Computed values

gaseous LaCl3(NCMe)⁺ (doublet, cation of: (acetonitrile)trichlorolanthanum) was studied in ωB97X-D3(BJ), where its widest angle at lanthanum between La–Cl and La–N bonds equals 120 degrees.